IrAsP (space group P2_1) / r2SCAN / electrons per atom (filled shells, Ir 5d) 7.8 / band centre from the valence band top (filled shells, Ir 5d) -3.39 eV / electrons per atom (filled shells, As 4s) 1.7 / band centre from the valence band top (filled shells, As 4s) -11.18 eV / electrons per atom (filled shells, As 4p) 3.4 / band centre from the valence band top (filled shells, As 4p) -3.79 eV
La3Bi5O12 (space group I-43m) / r2SCAN / electrons per atom (filled shells, Bi 6p) 1.5 / band centre from the valence band top (filled shells, Bi 6p) -2.87 eV / electrons per atom (filled shells, O 2p) 4.9 / band centre from the valence band top (filled shells, O 2p) -1.80 eV
pyroxene LiGe2VO6 / r²SCAN+U / electrons per atom (filled shells, O 2p) 5.1 / band centre from the valence band top (filled shells, O 2p) -4.22 eV
Ba2Ti11O24 (space group P1) / r2SCAN / electrons per atom (filled shells, Ba 5p) 5.9 / band centre from the valence band top (filled shells, Ba 5p) -10.64 eV / electrons per atom (filled shells, Ti 3d) 1.9 / band centre from the valence band top (filled shells, Ti 3d) -3.05 eV / electrons per atom (filled shells, O 2p) 4.9 / band centre from the valence band top (filled shells, O 2p) -2.20 eV
ZnTc2O8 (space group P-3m1) / r²SCAN+rVV10 / electrons per atom (filled shells, Zn 3d) 9.9 / band centre from the valence band top (filled shells, Zn 3d) -3.55 eV / electrons per atom (filled shells, Tc 4d) 4.2 / band centre from the valence band top (filled shells, Tc 4d) -4.36 eV / electrons per atom (filled shells, O 2p) 4.7 / band centre from the valence band top (filled shells, O 2p) -2.01 eV
Lu6RuO12 (space group R-3) / r2SCAN / electrons per atom (filled shells, O 2p) 4.9 / band centre from the Fermi level (filled shells, O 2p) -2.39 eV
Rb2K3AuP2 (space group P6_3/mmc) / r²SCAN+rVV10 / electrons per atom (filled shells, Rb 4p) 6.0 / band centre from the valence band top (filled shells, Rb 4p) -12.43 eV / electrons per atom (filled shells, K 3p) 6.0 / band centre from the valence band top (filled shells, K 3p) -15.15 eV / electrons per atom (filled shells, Au 5d) 9.7 / band centre from the valence band top (filled shells, Au 5d) -4.18 eV
Sc6As2PSe3 (space group C2/m) / r2SCAN / electrons per atom (filled shells, P 3p) 4.1 / band centre from the Fermi level (filled shells, P 3p) -3.67 eV / electrons per atom (filled shells, Se 4p) 4.8 / band centre from the Fermi level (filled shells, Se 4p) -4.77 eV